Simulation summary

Compound	Symmetry	Functional	Heat of formation [eV atom⁻¹]
monoclinic ThSiSe	P2₁/m	DFT-r2SCAN	-1.35
MgNiInRhO6	R3	DFT-r2SCAN	-1.51
orthorhombic Ba₃Ge₄Se	Pnma	r2SCAN+rVV10	-1.07
tetragonal NdNiBN	P4/nmm	r2SCAN+rVV10	-1.11
rhombohedral NbAl₁₂	R-3	DFT-r2SCAN	-0.07
trigonal Ba₃Nb₂VO₉	P-3m1	DFT-r2SCAN	-3.14
AgTaMoS4	Cmcm	r2SCAN+rVV10	-0.94
ScAlO3	P63/mmc	DFT-r2SCAN	-3.50